Calculated properties

formula; case; functional; remark; result
gaseous TeCl(OiPr)⁺; doublet, cation of: chloro(isopropoxo)tellurium; ωB97X-D3(BJ); the ion is at best metastable; "Hirshfeld atomic charge of Te 0.82 e; Hirshfeld atomic charge of Cl 0.05 e; Hirshfeld (stockholder) charge of the isopropoxy moiety 0.14 e; spin population (Hirshfeld) of the tellurium atom 0.71; spin population (Hirshfeld) of the chlorine atom 0.10; Hirshfeld spin population on the isopropoxide ligand 0.19"
methylated amorphous SiO2 (a model of SiOCH), with 2.8 Si-CH3 and 1.4 OH per nm²; "reaction O-H* + Ru(acac)3 → O-Ru(acac)2* + Hacac (Ru(acac)3 = tris(acetylacetonato)ruthenium) at a full inhibitor layer of bis(dimethylamino)dimethylsilane (bound by SiMe2(NMe2)2 + H* → SiC4H12N* + C2H7N; 0.7 per nm²), 1.45 nm² cell"; rev-vdW-DF2//r2SCAN+rVV10; "not checked against measurements; one patch of a glass that a learned potential made; the slab may have a lower form"; "ETS relative to the separated reactants 1.57 eV; reaction energy before product desorption, relative to the separated reactants 1.07 eV; reaction energy from the separated reactants to the separated products 1.54 eV"
wet-etch step in which aqueous F⁻ breaks the Si-Sn bond of the SiGeSn cluster model SiF₃-SnH₃; 3 further explicit waters, etchant at 1 mol/L, an alternative to the lowest path found, associative path; ωB97M-V/C-PCM//B3LYP-D4; "this method missed its lab check; rough, as a constrained structure stands in for a saddle"; activation free energy at 25 °C (largest rise from the reactants or any earlier minimum) 30.0 kJ/mol
OH-terminated amorphous Ta₂O₅ (4.7 OH/nm²); reaction O-H* + TiCl4 → O-TiCl3* + HCl (first ligand exchange), 1.27 nm² cell; RPBE//r2SCAN+rVV10; "r2SCAN+rVV10 missed its lab check on barriers; a lower path may exist; one patch of a glass that a learned potential made"; "activation barrier from the adsorbed state 0.25 eV; ETS relative to separated reactants 0.36 eV; Ea,rev (from adsorbed products) 0.60 eV; Ea,overall incl. desorption (largest energy increase from any state to a later one) 0.36 eV"
aluminium nitride (AlN); V(Al)–Hᵢ pair, charge -2, Cs symmetry, local vibrational mode: the 2nd highest of 3, a bend or wag of H across its bond to N; r²SCAN; -; "harm. freq. 1017 cm⁻¹; harmonic wavenumber after ¹⁴N → ¹⁵N isotope substitution at an N site 1.03 Å from the defect H atom 1013 cm⁻¹"
β-Si3N4(0001) with 6.0 OH and 6.0 NH per nm²; reaction O-H* + Mo(C6H6)2 → O-Mo(C6H6)(C6H6·H)*, 1.50 nm² cell, gas at 10 Pa; transition-state theory on ωB97M-V//r2SCAN+rVV10; "r2SCAN+rVV10 missed its lab check on sticking probabilities; a lower path may exist; a structure isn't fully relaxed; the slab has a lower form"; lg(rf / s⁻¹) per site, reverse reaction excluded, T = 250 °C -9.9
the reaction cyclo[CH2CH2CH2CHCHCH]* → chd* + H* on W(110); chd: 1,3-cyclohexadiene; harmonic transition-state theory on RPBE//rev-vdW-DF2; -; "log10 k_fwd (s⁻¹) at 200 °C 9.6; log10 k_fwd (s⁻¹) at 300 °C 10.2; log10 k_fwd (s⁻¹) at 400 °C 10.6; base-10 logarithm of the per-site reverse rate constant in s⁻¹ at 300 °C and unit coverages 5.9"
polar orthorhombic (Pca21) ZrO₂ with Sc on 6.25% of the cation sites and compensating vacancies on 1.56% of the O sites; (001) film at -2% biaxial strain, one quasi-random Zr30Sc2O63 cell, uniform polarization reversal with oxygen crossing the cation planes, through Pbcm; r2SCAN+rVV10; not checked against measurements; "relative energy of the reversed state (initial state = 0, dopants not redistributed) 1.4 meV per formula unit; Psp (half the switching charge along c) 65.1 μC/cm2"
a-Ga-Zn-O (cation ratio Ga:Zn = 5:1); "O atom (bonded to 2 Ga and 1 Zn; 3.28 Å from the defect) at an O vacancy holding one H (charge -1; as H on metal; the missing O was bonded to 2 Ga and 1 Zn; nearest metals Ga at 1.2 Å, Ga at 1.8 Å, Zn at 2.5 Å, Ga at 3.3 Å and Ga at 3.3 Å)"; LAK on r2SCAN geometries; "such values missed their lab check; a learned potential made the glass; metals trap two of the electrons, and in HSE06 such forms are almost never as stable as charge +1"; ¹⁷O NMR quadrupolar coupling parameter C_Q 5.46 MHz
the reaction Ta(N(CH3)2)5(g) + 3/2 [AlI3]2(g) + 2 H2(g) → Al3Ta(s) + 5 CH3NCH2(g) + 9 HI(g); -; rev-vdW-DF2; this method missed its lab check, putting depositions too far uphill; "ΔE_elec of reaction 15.42 eV; Gibbs reaction energy at 200 °C, all gases at 1 bar each 7.36 eV; Gibbs reaction energy at 300 °C, all gases at 1 bar each 5.93 eV; Gibbs reaction energy at 400 °C, all gases at 1 bar each 4.51 eV"
gas-phase fragmentation Ir(OH)⁺ → OH⁺ + Ir; -; ωB97M-V//ωB97X-D3(BJ); not checked against measurements; E_diss at 0 K 7.63 eV
CNC(CH₃)(O)NC* → CH₃C(O)NC* + CN* on Ni(111); -; r2SCAN+rVV10//rev-vdW-DF2; not checked against measurements; reaction energy at infinite separation of the adsorbed species -0.91 eV
elemental silicon (Si); As(Si)–Clᵢ pair, charge 0, Cs symmetry; HSE06 at r2SCAN's lattice; -; defect bond length d_Cl-Si from a single-k-point calculation in the 64-site supercell 2.060 Å
surface reaction Al(C₂H₅)₃(a) → Al(C₂H₅)₂(a) + C₂H₅(a) on Al-terminated θ-CuAl₂(001) with a pre-existing C₂H₅ adlayer of density 4.1 nm⁻²; 1.46 nm² cell; harmonic transition-state theory on rev-vdW-DF2; "this method missed its lab check on clean surfaces' barriers; the surface itself rearranges; the layer rearranges into a higher form than its reference, and a lower one may exist; getting through the layer probably has a higher barrier; may be too fast, as any rise to the separated fragments isn't counted"; "log10 k_fwd (s⁻¹) at 200 °C 8.5; log10 k_fwd (s⁻¹) at 300 °C 8.8; log10 k_fwd (s⁻¹) at 400 °C 9.1"
gas-phase ion-pair formation e⁻ + MoCl2(OEt) → MoCl2⁻ + OEt⁺ (rearranged) + e⁻; -; PBE0-D3(BJ)//ωB97X-D3(BJ); not checked against measurements; thermodynamic threshold energy at 0 K 7.76 eV
amorphous In-Zn oxide (In:Zn = 1:5); "Zn atom (bonded to 4 O; 3.98 Å from the defect) at an O vacancy holding one H (charge -1; as H on metal; the missing O was bonded to 1 In and 3 Zn; nearest metals Zn at 1.8 Å, Zn at 2.2 Å, In at 2.3 Å, Zn at 2.5 Å and Zn at 3.1 Å)"; LAK on r2SCAN geometries; "such values missed their lab check; a learned potential made the glass; it may ionize in a larger cell; metals trap two of the electrons, and in HSE06 such forms are almost never as stable as charge +1; the sign means little, as η is near 1"; ⁶⁷Zn quadrupolar coupling constant C_Q 35.6 MHz